Computed values

[PBEsol] Fe4Ni in I4/m, (110) surface, 13.3 Å film: workfunction = 4.17 eV
[LDA] MgCdZn2O4 in Amm2, (010) surface, 3.9 Å film: workfunction = 5.87 eV
[PBE] (11-20)-oriented C1 Ge1 Si2 surface in P63mc, slab thickness = 8.6 Å (remark: doubtful: it includes the strain energy of another functional's geometry): specific surface energy = 0.19 J/m²
[LDA] (001)-oriented Si6 Ta1 W2 surface in Fmmm, slab thickness = 13.8 Å: workfunction = 4.54 eV
[PBEsol] Pd6Si2Ge in P-6: ρ_calc = 9.964 g/cm3, mean NN distance = 2.477 Å, a = 6.555 Å, lattice constant c = 3.436 Å, mean nearest-neighbour (NN) distance of germanium for a coordination number of 9 = 2.640 Å, mean nearest-neighbour (NN) distance of silicon for a coordination number of 9 = 2.505 Å
[r2SCAN+D3(BJ)] Bi2 S1 Se1 Te1, 2D form (remark: doubtful): electron affinity χ = 4.92 eV
[PBE] (10-10)-oriented dhcp Al surface, slab thickness = 4.9 Å: specific surface energy = 0.80 J/m²; vs observed: Al (Fm-3m): mean surface energy 1.1 J/m² (300 K, approximate)
[PBEsol] O2 Si1 in I41/amd: m_e* = 0.42 mₑ; vs observed: O2 Si1 (amorphous): electron mass 0.5 m_e (film, tunnelling effective mass, thermally grown thin oxide, Fowler-Nordheim tunnelling)